First-principles data

cubic CdF2(110) contacted by tetragonal TaAs(103), lattice match 3 / r2SCAN+rVV10 with HSE06 band edges (remark: this method failed a lab check: a barrier's change between two metals on one substrate) / n-type Schottky barrier height 0.195 eV / p-type Schottky barrier height 5.03 eV
trigonal CaSb2O6(10-11) contacted by cubic NiAl(111) / r2SCAN+rVV10 with HSE06 band edges (remark: this method failed a lab check: a barrier's change between two metals on one substrate) / n-type Schottky barrier height 0.437 eV / p-type Schottky barrier height 4.37 eV
rock-salt MgO(100) contacted by NaTl-type LiGa(110) / r2SCAN+rVV10 with HSE06 band edges (remark: this method failed a lab check: a barrier's change between two metals on one substrate) / n-type Schottky barrier height 3.34 eV / p-type Schottky barrier height 3.35 eV
P63/mmc Ti(0001) on Cmcm BaCu4S3(021) / r2SCAN+rVV10 with HSE06 band edges (remark: this method failed a lab check: a barrier's change between two metals on one substrate) / n-type Schottky barrier height 0.308 eV / p-type Schottky barrier height 0.558 eV